Calculations on a free-standing (001) film of 6 cation layers cut from monoclinic (P21/c) ZrO2 (2×1 cell, bare, doped with 2 N for O and 1 O vacancy per 54 Å² cell, dopants in the middle layers) with r²SCAN+rVV10 (remark: not checked against measurements; the doped film is only metastable; the k-mesh can miss a band edge) yield an IE (higher-E_vac face) of 7.73 eV, a lower of the two faces' vacuum levels minus the valence band edge energy of 7.58 eV, an electron affinity χ on the side with the higher vacuum level of 4.27 eV, an electron affinity Eea of the termination with the lower vacuum energy of 4.12 eV and a calculated E_gap (counting any surface states) of 3.47 eV.

Calculations on the surface reaction CH2C(C)CC_ads → CHC(C)CC_ads + H_ads on RuAl(110), Al/Ru termination with harmonic transition-state theory on RPBE//rev-vdW-DF2 yield a log10(kf/s⁻¹) at 200 °C of 1.6, a log10(kf/s⁻¹) at 300 °C of 3.6, a log10(kf/s⁻¹) at 400 °C of 5.0 and a log10(k_rev/s⁻¹) at 300 °C, per site at unit coverages of 9.4.

With DFT-HSE06, we obtain for the Sn_In-O_i associate in c-In2O3 (charge 0, spin 1/2, on the In site with 6 O at a mean 2.19 Å, about C1 symmetry, nucleus: O with 4 In at 2.08 to 2.25 Å, 2.52 Å from the atom with the most spin) (remark: this charge is never the stable one) a ¹⁷O Fermi contact term of -6.52 MHz, an anisotropic part b of the ¹⁷O hyperfine interaction (A∥ = a_iso + 2b) of -4.87 MHz, a ¹⁷O quadrupolar coupling constant CQ of 1.19 MHz, a η of 0.34, a local spin population from Voronoi analysis of 0.025 electrons and a s-orbital spin population in the atom's PAW sphere of 0.001 electrons.

Calculations on the S_C-S_C associate in cubic diamond (C) (in its lowest form at each charge) with DFT-r2SCAN yield an algebraically smallest eigenvalue of Pij, the elastic dipole tensor, in the 0 charge state (positive if the crystal expands) of 30.9 eV, an intermediate principal elastic dipole component, charge 0 (sign convention: positive = expansive) of 30.9 eV and a maximum eigenvalue of the elastic dipole tensor Pij for q = 0 (positive = expansive) of 73.2 eV.